* Ruddlesden-Popper Sr2SnO4 in I4/mmm: B3LYP atomic volume 15.2 A^3/atom
* hexagonal BaSn5 intermetallic in P6/mmm: DFT (r2SCAN) ħω_p (r²SCAN) 6.55 eV, electrical resistivity of a square nanowire 8 nm wide at 300 K (r2SCAN) 50.7 μΩ-cm, r2SCAN electron-phonon resistivity at 77 K in the Ziman approximation 13.23 μΩ-cm, temperature coefficient of resistivity (TCR) due to electron-phonon scattering at 300 K, calculated with r2SCAN 0.34 % per K, τ_Drude (300 K, r2SCAN) 2.1 fs, ρ_max/ρ_min over crystal directions in r2SCAN 3.91
* Lu2Te3 in Fddd: r²SCAN+rVV10 magnetic moment 0.00 μ_B/atom
* CaPd2As2 in I4/mmm: PBEsol, fully quasi-harmonic direction-averaged CLTE (PBEsol, full QHA, T = 300 K) 18.8 ppm/K